Calculated properties

We ran r2SCAN meta-GGA on Ni2Pd9Cu [No. 123] and found that its average volume per atom is 14.1 Å³ per atom.
When Ba2RhIn [No. 8] is calculated with r2SCAN+rVV10, the average Bader volume of Ba is 46.4 Å^3, the average Bader volume of Rh is 31.5 Å^3 and the average Bader volume of In is 32.4 Å^3.